- a-Nb₂O₅–TiO₂–TeO₂ (30.7 mol% Nb₂O₅, 44.4 mol% TiO₂, 24.8 mol% TeO₂): r²SCAN with HSE06's shift (remark: a learned potential made the glass) theoretical Tauc gap 3.941 eV, refractive index at 633 nm 2.250
- a-SiO₂–MgO (75 mol% SiO₂, 25 mol% MgO): r²SCAN with HSE06's shift (remark: a learned potential made the glass) theoretical Tauc gap 6.443 eV, refractive index at 633 nm 1.524
- a-HfO₂–MgO–Ta₂O₅ (57.1 mol% HfO₂, 33 mol% MgO, 9.9 mol% Ta₂O₅): r²SCAN with HSE06's shift (remark: a learned potential made the glass) theoretical Tauc gap 5.054 eV, refractive index at 633 nm 2.035
- amorphous Ta54Si30Al8La8 oxide: r²SCAN with HSE06's shift (remark: a learned potential made the glass) theoretical Tauc gap 5.085 eV, refractive index at 633 nm 1.859
- amorphous Al64Zn29Ca7 oxide: r²SCAN with HSE06's shift (remark: a learned potential made the glass) theoretical Tauc gap 3.976 eV, refractive index at 633 nm 1.745
- a-Al₂O₃–Y₂O₃ (61 mol% Al₂O₃, 39 mol% Y₂O₃): r²SCAN with HSE06's shift (remark: a learned potential made the glass) theoretical Tauc gap 5.765 eV, refractive index at 633 nm 1.807
- a-SiO₂–GeO₂ (64 mol% SiO₂, 36 mol% GeO₂): r²SCAN with HSE06's shift (remark: a learned potential made the glass) theoretical Tauc gap 5.831 eV, refractive index at 633 nm 1.523
- amorphous Sb9Ge6S79Se6: r²SCAN with HSE06's shift (remark: a learned potential made the glass; this method failed a lab check: Tauc gap, between like materials) theoretical Tauc gap 1.992 eV
- a-Ge₇Sb₅₃Te₁₃Se₂₇ (at.%): r²SCAN with HSE06's shift (remark: a learned potential made the glass; this method failed a lab check: Tauc gap, between like materials) theoretical Tauc gap 0.455 eV
- a-Si₀.₆₈Al₀.₁₈Ca₀.₁₄O₁.₁₈N₀.₃₉: r²SCAN with HSE06's shift (remark: a learned potential made the glass) theoretical Tauc gap 5.847 eV, refractive index at 633 nm 1.689
- a-Al₂O₃–Sc₂O₃ (73 mol% Al₂O₃, 27 mol% Sc₂O₃): r²SCAN with HSE06's shift (remark: a learned potential made the glass) theoretical Tauc gap 5.922 eV, refractive index at 633 nm 1.799
- amorphous Zr75Lu16Y9 oxide: r²SCAN with HSE06's shift (remark: a learned potential made the glass) theoretical Tauc gap 5.075 eV, refractive index at 633 nm 2.152
- a-As₁₄Sb₄₀Se₄₆ (at.%): r²SCAN with HSE06's shift (remark: a learned potential made the glass; this method failed a lab check: Tauc gap, between like materials) theoretical Tauc gap 1.019 eV
- a-Ta₂O₅-Nb₂O₅ (molar ratio 82:18): r²SCAN with HSE06's shift (remark: a learned potential made the glass) theoretical Tauc gap 4.470 eV, refractive index at 633 nm 2.119
- a-Sb₆₀S₄₀: r²SCAN with HSE06's shift (remark: a learned potential made the glass; this method failed a lab check: Tauc gap, between like materials) theoretical Tauc gap 0.645 eV
- a-Si₀.₉₄B₀.₀₆O₀.₃₄N₁.₀₈: r²SCAN with HSE06's shift (remark: a learned potential made the glass) theoretical Tauc gap 4.991 eV, refractive index at 633 nm 1.917